ruthenium thermal ALD on the Ru(0001) surface by alternating Ru(DMBD)(CO)3 and H2 pulses, doses: 10 Pa for 2 s then 100 Pa for 10 s, with 5 s purges, dmbd: 2,3-dimethylbutadiene by a mean-field microkinetic model on optB88-vdW//rev-vdW-DF2 (worse than guessing on published processes) (remark: this model missed its lab check; the model has no sink for the precursor's carbon, so any that stays limits growth; no growth of Ru, with solid C favoured; that may be false, as this functional puts deposition too far uphill; not yet steady) => net GPC (Ru, 100 °C) 0.00 atoms/nm²
thermal ALD of RuSi on Ru/Si-terminated CsCl-type RuSi(110) from Ru(EtCp)2, then SiHCl3, then H2, doses: 10 Pa for 2 s then 100 Pa for 10 s then 100 Pa for 10 s, with 5 s purges by a mean-field microkinetic model on optB88-vdW//rev-vdW-DF2 (worse than guessing on published processes) (remark: this model missed its lab check; growth from the precursor alone may be false; the model has no sink for the precursor's carbon, so any that stays limits growth; some by-products' volatility is assumed; no growth of RuSi, with solid SiC favoured; that may be false, as this functional puts deposition too far uphill) => net GPC (Ru, 200 °C) 0.00 atoms/nm², net GPC (Si, 200 °C) 0.00 atoms/nm²